DFT results

Task: estimate the PBEsol result for the (11-20) face of PdPtTe2 in #164 (film 8.4 angstroms in thickness).
Answer: density of states within about 0.2 eV of the Fermi level 0.462 states/eV per atom

Q: What does r2SCAN give for ScAlGa in #74?
A: The formation energy is -0.6 eV/atom.

Q: What does PBE+D3(BJ) give for a two-dimensional (2D) nanosheet of Bi2Sb2S3Te3 in #8 (N = 2 layers)?
A: The calculated smallest direct gap is 0.460 eV.

Q: What does r2SCAN give for TaNb4VN6 in #174?
A: The density of states within about 0.4 eV of the Fermi level is 0.196 states/eV per atom and the energy of mixing from Ta5VN6 and Nb5VN6 in the P-6 structure is 1.181 meV/atom.

Task: estimate the PBEsol+D3(BJ) result for the (100) face of CdZn2S3 in #119 (film 3.9 angstroms in thickness).
Answer: ionization energy 6.0 eV

Task: estimate the MACE-MPA-0 (machine-learned potential) result for BaSrLaRuO6 in R3.
Answer: formation energy -2.5 eV/atom

Task: estimate the PBEsol result for a neutral Ti-on-Zr antisite in ZrTiSi2 in Pmc21 (32-atom cell, from the pure elements).
Answer: formation energy 0.3 eV

Q: What does LDA give for the (100) face of MnCoSi in #62 (film 5.6 angstroms in thickness)?
A: The density of states within about 0.2 eV of the Fermi level is 0.831 states/eV per atom, the spin polarisation near the Fermi level is -25.82 % and the largest spin moment on one atom is 3.184 μB.

Q: What does PBE give for Li2S3 in #36?
A: The hole mass (harmonic mean over directions) is 1.175 m_e.

Task: estimate the AM05 result for Mg2SiGeO6 in Cm.
Answer: volume 10 Å³/atom

Q: What does PBE give for a neutral N vacancy (site 2 of 2) in Hf5CN4 in R-3m (30-atom cell)?
A: The density of states within about 0.4 eV of the Fermi level is 0.286 states/eV per atom.

Q: What does r2SCAN+SOC give for the (0001) face of α-quartz GeO2 in #152 (film 5.7 angstroms in thickness)?
A: The electron affinity is 6.1 eV.

Task: estimate the EAM (force field) result for the (100) face of TaW5 in #10 (film 8.2 angstroms in thickness).
Answer: surface energy 3.2 J/m2

Q: What does PET-OMat-S (machine-learned potential) give for ZnIn2Te3Se in #8?
A: The volume is 34 Å³/atom.

Task: estimate the LAK result for a neutral Si vacancy (site 1 of 2) in SiO2 in P-1 (36-atom cell).
Answer: net spin moment of the cell 4 μB

Task: estimate the r2SCAN result for Hf2ZrCN2 in #164.
Answer: density of states within about 0.2 eV of the Fermi level 0.256 states/eV per atom

Task: estimate the PBE+D3(BJ) result for ordered In0.5Ga0.5S in #164 ((0001) biaxial strain, ε∥ = +0.75%).
Answer: calculated widest gap near the Fermi level 0.884 eV and calculated gap between filled and empty levels 0.884 eV

Q: What does mBJ give for F(O) (site 3 of 4) in Mg6CdZnO8 in #10 (dopant: F, 12.5%)?
A: The calculated widest gap near the Fermi level is 3.117 eV and the calculated gap between filled and empty levels is 0.000 eV.

Q: What does PBEsol give for the (10-10) face of alpha-NaS in #189 (film 17.7 angstroms in thickness)?
A: The ionization energy is 3.8 eV.

Task: estimate the PBE result for In substituting for Zn (site 1 of 5) in Zn5Se2Te3 in Cm (1 in 15).
Answer: substitution energy 1.2 eV

Task: estimate the PBE result for Cu(Ni)⁰ in CoNiCu4 in #166 (supercell size: 24 atoms).
Answer: mean outward shift of the defect site's first shell of neighbours 0.028 Å and largest shift of a host atom 0.028 Å

Q: What does r2SCAN+D4 give for a sheet of InGaSe2 in P-3m1 (1 layer) (remark: doubtful)?
A: The electron affinity is 4.3 eV.

Q: What does PBE give for C(i)⁰ in Ta3B2 in #127 (supercell size: 30 atoms)?
A: The density of states within about 0.4 eV of the Fermi level is 0.263 states/eV per atom.

Task: estimate the LDA result for H(i)⁰ in BN in #42 (B-rich environment, 24 atoms per supercell) (remark: doubtful: it includes the strain energy of another functional's geometry).
Answer: formation energy 2.7 eV